Computed values

| formula | symmetry | system | method | remark | result |
|---|---|---|---|---|---|
| sapphire (aluminium oxide) | - | Al-site Y next to Al-site Y, charge +1, spin 1/2, about C1 symmetry, nucleus: O with 2 Al at 1.87 to 1.95 Å and 2 Y at 2.13 to 2.24 Å, 2.23 Å from the atom with the most spin | r2SCAN on HSE06 geometries | in a test radical the isotropic part was over 25% off the all-electron value | isotropic part of the ¹⁷O hyperfine tensor -65.4 MHz; anisotropic part b of the ¹⁷O hyperfine interaction (A∥ = a$_{iso}$ + 2b) -46.9 MHz |
| m-zirconium oxide | - | O-site F next to Zr-site Ti, charge 0, spin 1/2, on the O site with 3 Zr at a mean 2.09 Å, about C1 symmetry, nucleus: O with 1 Ti at 2.08 Å and 3 Zr at 2.14 to 2.24 Å, 2.08 Å from the atom with the most spin | PBEsol on HSE06 geometries | - | isotropic part of the ¹⁷O hyperfine tensor 2.52 MHz; anisotropic part b of the ¹⁷O hyperfine interaction (A∥ = a$_{iso}$ + 2b) -3.59 MHz; integrated spin magnetization in the atom's Voronoi volume 0.025 electrons |
| HfZrO4 | Pc | W on Hf's site next to a vacancy of O, polar orthorhombic phase, Hf and Zr in alternate (001) planes, charge +1, spin 1/2, on the O site with 2 Hf and 2 Zr at a mean 2.19 Å, about C1 symmetry, nucleus: O with 1 W at 2.03 Å, 1 Zr at 2.11 Å and 1 Hf at 2.12 Å, 2.03 Å from the atom with the most spin | PBEsol on HSE06 geometries | - | isotropic part of the ¹⁷O hyperfine tensor 2.73 MHz; anisotropic part b of the ¹⁷O hyperfine interaction (A∥ = a$_{iso}$ + 2b) -2.65 MHz; ¹⁷O quadrupole coupling constant -2.49 MHz; integrated spin magnetization in the atom's Voronoi volume 0.022 electrons |
| wurtzite zinc(II) oxide | #186 | Zn-site Cu next to Zn-site Sn, charge +2, spin 1/2, about C1 symmetry, nucleus: O with 1 Cu at 1.91 Å and 3 Zn at 1.97 to 2.00 Å, 1.91 Å from the atom with the most spin | DD-PBE0 on HSE06 geometries | - | isotropic part of the ¹⁷O hyperfine tensor -37.0 MHz; anisotropic part b of the ¹⁷O hyperfine interaction (A∥ = a$_{iso}$ + 2b) -16.4 MHz; ¹⁷O quadrupole coupling constant -2.06 MHz; integrated spin magnetization in the atom's Voronoi volume 0.092 electrons |
| ferroelectric orthorhombic hafnium dioxide | - | O-site N next to H in an interstitial position, charge +1, spin 1/2, on the O site with 3 Hf at a mean 2.10 Å, about C1 symmetry, nucleus: O with 4 Hf at 2.12 to 2.31 Å, 2.56 Å from the atom with the most spin | HSE06 hybrid DFT | this charge is never the stable one; the electron may be partly the host's own | isotropic part of the ¹⁷O hyperfine tensor -8.16 MHz; anisotropic part b of the ¹⁷O hyperfine interaction (A∥ = a$_{iso}$ + 2b) -5.25 MHz; ¹⁷O quadrupole coupling constant -0.97 MHz; EFG asymmetry parameter η 0.78; integrated spin magnetization in the atom's Voronoi volume 0.029 electrons; N$_{s}$↑ − N$_{s}$↓ in the atom's PAW sphere 0.001 electrons |
| tetragonal hafnium orthosilicate | #141 | Hf-site vanadium, charge -2, spin 3/2, about C2v symmetry, nucleus: O with 1 Si at 1.60 Å, 1 V at 2.12 Å and 1 Hf at 2.16 Å, 2.12 Å from the atom with the most spin, mean of 2 alike | HSE06 hybrid DFT | - | isotropic part of the ¹⁷O hyperfine tensor 4.15 MHz; anisotropic part b of the ¹⁷O hyperfine interaction (A∥ = a$_{iso}$ + 2b) 0.18 MHz; integrated spin magnetization in the atom's Voronoi volume 0.031 electrons; N$_{s}$↑ − N$_{s}$↓ in the atom's PAW sphere -0.002 electrons; p-projected spin magnetization within the atom's PAW sphere -0.002 electrons |
| alpha-quartz silicon dioxide | #154 | Si-site As next to Si-site Hf, charge 0, spin 1/2, about C1 symmetry, nucleus: O with 1 As at 1.72 Å and 1 Hf at 1.97 Å, 1.72 Å from the atom with the most spin | DD-PBE0 on HSE06 geometries | this charge is never the stable one | isotropic part of the ¹⁷O hyperfine tensor -5.38 MHz; anisotropic part b of the ¹⁷O hyperfine interaction (A∥ = a$_{iso}$ + 2b) -5.04 MHz; ¹⁷O quadrupole coupling constant -6.70 MHz; integrated spin magnetization in the atom's Voronoi volume 0.022 electrons |
| rutile TiO2 | P42/mnm | Tc on Ti's site, charge +1, spin 1, about C2 symmetry, nucleus: O with 1 Tc at 1.90 Å and 2 Ti at 2.03 to 2.07 Å, 1.9 Å from the atom with the most spin, mean of 2 alike | PBEsol on HSE06 geometries | - | isotropic part of the ¹⁷O hyperfine tensor 1.12 MHz; anisotropic part b of the ¹⁷O hyperfine interaction (A∥ = a$_{iso}$ + 2b) -5.84 MHz; ¹⁷O quadrupole coupling constant -1.38 MHz; integrated spin magnetization in the atom's Voronoi volume 0.055 electrons |
| β-Ga2O3 | C2/m | Au on Ga's site, charge +1, spin 1/2, on the Ga site with 6 O at a mean 2.00 Å, about C1 symmetry, nucleus: O with 2 Ga at 1.87 to 2.00 Å and 1 Au at 2.00 Å, 2.0 Å from the atom with the most spin | DD-PBE0 on HSE06 geometries | - | isotropic part of the ¹⁷O hyperfine tensor -12.7 MHz; anisotropic part b of the ¹⁷O hyperfine interaction (A∥ = a$_{iso}$ + 2b) -6.14 MHz; integrated spin magnetization in the atom's Voronoi volume 0.032 electrons |
| cubic magnesia | #225 | O-site S, charge +1, spin 1/2, about D2h symmetry, nucleus: O with 6 Mg at 2.08 to 2.11 Å, 5.93 Å from the atom with the most spin, mean of 2 alike | r2SCAN on HSE06 geometries | in a test radical the isotropic part was over 25% off the all-electron value | isotropic part of the ¹⁷O hyperfine tensor -1.82 MHz; anisotropic part b of the ¹⁷O hyperfine interaction (A∥ = a$_{iso}$ + 2b) -2.41 MHz |
| sinoite (disilicon dinitride oxide) | - | Si-site vanadium, charge -1, spin 1, about C1 symmetry, nucleus: O with 1 Si at 1.59 Å and 1 V at 1.81 Å, 1.81 Å from the atom with the most spin | HSE06 hybrid DFT | - | isotropic part of the ¹⁷O hyperfine tensor 4.64 MHz; anisotropic part b of the ¹⁷O hyperfine interaction (A∥ = a$_{iso}$ + 2b) -0.88 MHz; ¹⁷O quadrupole coupling constant -2.60 MHz; EFG asymmetry parameter η 0.17; integrated spin magnetization in the atom's Voronoi volume 0.024 electrons; N$_{s}$↑ − N$_{s}$↓ in the atom's PAW sphere -0.001 electrons |
| C-type yttrium(III) oxide | - | Y-site Hf next to an O interstitial, charge 0, spin 1/2, on the Y site with 6 O at a mean 2.28 Å, about C1 symmetry, nucleus: O with 4 Y at 2.23 to 2.32 Å, 2.82 Å from the atom with the most spin | r2SCAN on HSE06 geometries | this charge is never the stable one; in a test radical the isotropic part was over 25% off the all-electron value | isotropic part of the ¹⁷O hyperfine tensor -7.05 MHz; anisotropic part b of the ¹⁷O hyperfine interaction (A∥ = a$_{iso}$ + 2b) -5.50 MHz |